First-principles data

A C atom (in C5H2F5O2; bonded to 2 C and O; one of 2 alike) of reacted hexafluoroacetylacetone (enol) (split into C5H2F5O2 (on Ti) and F (on Ti)) on bare TiN(100) surface (coverage 0.86 per nm²) was studied in r2SCAN ΔSCF on r2SCAN+rVV10 geometries (remark: not checked against measurements; other products may be lower), where its core-level C 1s binding-energy shift (relative to C bonded to O and 2 C in gaseous Hhfac, a mean over 2 such atoms, after adding the adsorbate-free surface's work function) equals -4.60 eV, its initial-state part of the C 1s shift (relative to C bonded to O and 2 C in gaseous Hhfac, a mean over 2 such atoms, after adding the adsorbate-free surface's work function) equals -2.49 eV and its final-state (screening) part of the C 1s shift (relative to C bonded to O and 2 C in gaseous Hhfac, a mean over 2 such atoms, after adding the adsorbate-free surface's work function) equals -2.11 eV.

Within B3LYP-D4/C-PCM, aqueous hydrolysis of the Si-O bond joining SiF3 and OSi(CH3)3 in a silylated-oxide or low-k-film cluster model, with water as the only reagent (3 further explicit waters, in pure water, associative path) (remark: this method missed its lab check) is found to have a Gibbs free energy rise ΔG (25 °C, between the two barrier-defining points of ωB97M-V) of 45.5 kJ/mol.

The band of the N-H stretch of weakly hydrogen-bonded NH bonded to two Si (one mode per cell) at the reacting site after the step O-H* + SiMe3(NMe2) → O-SiMe3* + HNMe2 on (0001) surface of β-Si3N4 bearing 6.0 OH and 6.0 NH per square nanometer (1.5 nm² cell) was studied in DFT (PBEsol) (remark: not checked against measurements; the product may have lower forms; rough, from few k-points), where its per-cell infrared absorption intensity summed over x and y in the surface plane equals 38 km/mol.

Within LAK with a full core hole on r2SCAN geometries, an O atom (neighbours In at 2.06 Å (which has 5 O), In at 2.08 Å (5 O), In at 2.08 Å (5 O); 2.52 Å from the defect) at an O vacancy (charge +2; the missing O was bonded to 4 In; nearest metals In at 2.4 Å, In at 2.4 Å, In at 2.4 Å, In at 2.5 Å and In at 3.1 Å) in glassy In2O3 (remark: such values missed their lab check; a learned potential made the glass) is found to have an oxygen K-edge absorption threshold shift ΔE relative to the same atom in the absence of the defect of -0.26 eV and an O K-edge XAS spectral centroid relative to that of the same atom in the absence of the defect of 0.30 eV.

the reaction SiH2I2* → SiH2I* + I* on Si-terminated CoSi2(111) precovered with 6.3 CH2CHCH2 per nm² (1.12 nm² cell) was studied in harmonic transition-state theory on r2SCAN+rVV10//rev-vdW-DF2 (remark: the same calculation in rev-vdW-DF2 missed its lab check on clean surfaces' barriers; the surface itself rearranges; the layer rearranges into a higher form than its reference, and a lower one may exist; the search may have missed a lower arrangement of the layer; a lower path may have been missed; no saddle, and the path may rise further), where its log10(k_rev/s⁻¹) at 300 °C, per site at unit coverages equals 9.7.

interstitial O near the interface of amorphous ZrO2 on amorphous Al2O3 (2.7 Å into the amorphous ZrO2 from interface 1, bonded to 1 Al + 1 O at charge +2, bonded to 3 Al at charge -2) was studied in HISS (remark: one site in one model; includes a wider rearrangement of the stack; the defect moves or rebonds away from this site; its depth differs with its charge; the same calculation in HSE06 missed its lab check), where its effective Hubbard correlation energy U of the defect at charge +1 equals 0.74 eV.

polar orthorhombic (Pca21) ZrO2 with Nd on 6.25% of the cation sites and compensating vacancies on 1.56% of the O sites (clamped to the polar phase's (001) plane at +2% biaxial strain, in its own lowest orientation, one quasi-random Zr30Nd2O63 cell) was studied in DFT (PBEsol) (remark: not checked against measurements), where its short lattice constant of the pseudocubic cell equals 5.015 Å, its intermediate pseudocubic lattice parameter equals 5.175 Å and its longest pseudocubic axis equals 5.385 Å.

Rh at the (530)[001] Σ17 symmetric tilt GB in bcc Mo (substituting for Mo 1.9 Å from the boundary plane, one solute atom per 0.87 nm²) was studied in r2SCAN meta-GGA (remark: this method missed its lab check), where its energy of the segregated solute minus that of the solute on a substitutional site in bulk Mo equals -0.75 eV.

Within r2SCAN+rVV10, HF/hydroxylated m-ZrO2(001), θ(HF) = 7.5 nm⁻², bridging OH before adsorption 7.5 nm⁻² (1.07 nm² cell) (remark: a rebuilt layer, which a real surface needn't reach) is found to have a mean net atomic charge (Bader) of added H with 1 O neighbors of 0.63 e and an average H-O distance for added H with 1 bonded O neighbors of 0.976 Å.

Within HSE06 on r2SCAN geometries, an O atom (bonded to 2 In and 1 Ga; 3.54 Å from the defect) at an O vacancy holding two H (charge +2; as one H on metal and a hydroxyl; the missing O was bonded to 3 In and 1 Ga; nearest metals In at 2.0 Å, In at 2.2 Å, Ga at 2.4 Å, In at 2.8 Å and In at 3.8 Å) in amorphous indium gallium oxide with an atomic In:Ga ratio of 1:1 (remark: such values missed their lab check; a learned potential made the glass; the sign means little, as η is near 1) is found to have a ¹⁷O QCC (C_Q) of 4.39 MHz.

Within HSE06 on r2SCAN+rVV10 geometries, a 6-layer stack of MoS2 in AbA BcB CaC AbA CaC AbA stacking (sites lettered from the bottom, anions in capitals) (remark: not checked against measurements) is found to have a calculated energy band gap of 1.41 eV.

The reaction Hf(OH)* + 3 F* → Hf vacancy + HfF3(OH)(g) at a top Hf atom (originally bonded to 6 F) on (100) HfF4 (1.52 nm² cell) was studied in HSE06-D3(BJ)//r2SCAN+rVV10 (remark: not checked against measurements), where its etch product desorption energy equals 3.53 eV.